Calculated properties

PbSi₅ (space group C2/m) / ωB97X / computed band gap 4.56 eV
CdHgZn₂S₄ (space group P-42m), +5.4% [110]/[001] shear strain / HSE06 / computed band gap 1.93 eV
CaIrFeGe₂ (space group F222) / HSE06 / computed band gap 0.00 eV
BiSbO₃ (space group Pna2₁) / WC / computed band gap 2.38 eV
Ga3AlP2N2 (space group Amm2) / TASK / computed band gap 0.39 eV
Ba₂SSe (space group R-3m), under uniaxial strain of -1.6% in the [0001] direction / HLE16 / computed band gap 3.45 eV
Cs₃AuO (space group Pm-3m) / M06-HF / computed band gap 6.58 eV
Y₂HfTi₃Ir₄ (space group C222), under uniaxial strain of -1.6% in the [100] direction / PBEsol / computed band gap 0.00 eV